PBE+D3(BJ)+U run on orthorhombic N2SiZn, (001)-plane biaxial strain: +1% finished: volume = 10.1 A^3/atom
PBE run on O6Si2Sn [#5], (010)-plane biaxial strain: -1.2% finished: volume = 14.6 A^3/atom